Computed values

unfunctionalized (10-10) face of ZnO in the wurtzite structure, surface Zn atom (bonded to 3 O, and to Cl of the adsorbate; level with the adsorbate-free surface's top heavy atom; one of 2 alike) beside the adsorbed product of the step MoO2Cl2 → MoO2Cl* + Cl*, θ = 0.75 nm⁻² | HSE06 ΔSCF on r2SCAN+rVV10 geometries (remark: its lab check passed, but had no case like this; its calibration, in a metal, may not carry over; the product may have lower forms) | E_B(Zn 2p3/2) (adsorbate-free surface E_vac = 0, calibrated to one experimental line): 1027.07 eV
a-InGaZnO4 with OH coverage of 6.9 nm⁻², surface Zn atom (bonded to 3 O, and to Cl of the adsorbate; 3.4 Å below the adsorbate-free surface's top heavy atom) beside intact adsorbed BCl3, θ = 0.86 nm⁻² | r2SCAN ΔSCF on r2SCAN+rVV10 geometries (remark: its lab check passed, but had no case like this; one small patch, and a learned potential made the glass; the surface is metastable, as it has a lower form; its calibration, in a metal, may not carry over; a bond of the surface opens) | E_B(Zn 2p3/2) (adsorbate-free surface E_vac = 0, calibrated to one experimental line): 1026.34 eV